DFT results

amorphous SiO2 with 4.1 OH groups/nm², C atom (bonded to H and 2 C; one of 4 alike) of intact adsorbed MgCp2, θ = 0.69 nm⁻² by HSE06 ΔSCF on r²SCAN+rVV10 geometries (remark: not checked against measurements; one small patch, and a learned potential made the glass; the surface is metastable, as it has a lower form; partly dissociated, with a bond stretched by over 18%) => core-level C 1s binding-energy shift (relative to C bonded to H, 2 C and Mg in gaseous MgCp2) -0.95 eV
hydroxylated (0001) surface of α-Al2O3 with a bridging OH density of 15.3 nm⁻², C atom (in C8H11O2Si; bonded to H and 2 C; one of 5 alike) of the adsorbed product of the step O-H* + SiPh(OMe)3 → O-SiPh(OMe)2* + MeOH, θ = 0.73 nm⁻² by r²SCAN ΔSCF on r²SCAN+rVV10 geometries (remark: not checked against measurements; the product may have lower forms) => core-level C 1s binding-energy shift (relative to C bonded to H and 2 C in gaseous SiPh(OMe)3, a mean over 2 such atoms) -0.76 eV, initial-state part of the C 1s shift (relative to C bonded to H and 2 C in gaseous SiPh(OMe)3, a mean over 2 such atoms) 0.01 eV, final-state (screening) part of the C 1s shift (relative to C bonded to H and 2 C in gaseous SiPh(OMe)3, a mean over 2 such atoms) -0.77 eV
clean (-111) face of HfO2 in the monoclinic phase, C atom (in C3H10NSi; bonded to 3 H and Si; one of 3 alike) of reacted SiMe3(NHSiMe3) (split into C3H9Si (on O) and C3H10NSi (on Hf)), θ = 0.76 nm⁻² by HSE06 ΔSCF on r²SCAN+rVV10 geometries (remark: not checked against measurements; other products may be lower) => core-level C 1s binding-energy shift (relative to C bonded to 3 H and Si in gaseous SiMe3(NHSiMe3)) -0.44 eV
4H-SiC, Ga_Si–C_Si center, 4H polytype, charge -1, on the Si site with 4 C at 1.89 to 1.90 Å and the Si site with 4 C at 1.88 to 1.89 Å, atom: C with 4 C at 1.63 to 1.69 Å, part of the defect by r²SCAN ΔSCF (remark: such values missed their lab check) => core-level C 1s binding-energy shift (relative to the mean over C's sites in the perfect crystal) 2.93 eV, initial-state part of the C 1s shift (relative to the mean over C's sites in the perfect crystal) 3.11 eV, final-state (screening) part of the C 1s shift (relative to the mean over C's sites in the perfect crystal) -0.18 eV